Calculated properties

BaIr2O6 (P-31m, No. 162)
functional: MACE-MPA-0 (machine-learned potential)
elastic constant C44: 24.25 GPa
Poisson's ratio (Hill average): 0.362
longitudinal speed of sound in a polycrystal: 4.096 km/s
transverse speed of sound in a polycrystal: 1.904 km/s
elastic Debye temperature: 253.8 K

Ag2Li2SrP2 (R-3m, No. 166)
functional: MACE-MPA-0 (machine-learned potential)
elastic constant C44: 25.25 GPa
Poisson's ratio (Hill average): 0.266
longitudinal speed of sound in a polycrystal: 4.513 km/s
transverse speed of sound in a polycrystal: 2.549 km/s
elastic Debye temperature: 317.0 K

In5N2As3 (I-4m2)
functional: PET-OMat-S (machine-learned potential)
elastic constant C44: 36.37 GPa
Poisson's ratio (Hill average): 0.312
Vickers hardness (empirical estimate): 4.376 GPa
longitudinal speed of sound in a polycrystal: 4.246 km/s
transverse speed of sound in a polycrystal: 2.217 km/s
elastic Debye temperature: 258.6 K

CaLaCu2As2 (P-3m1)
functional: PBEsol
elastic constant C44: 45.55 GPa
Drude plasma energy (mean over directions): 2.688 eV
Drude plasma energy (in the basal plane): 3.116 eV
Drude plasma energy (along c): 1.502 eV
resistivity times mean free path, ρλ (mean over directions): 28.02 10⁻¹⁶ Ω m²
resistivity times mean free path, ρλ (in the basal plane): 21.11 10⁻¹⁶ Ω m²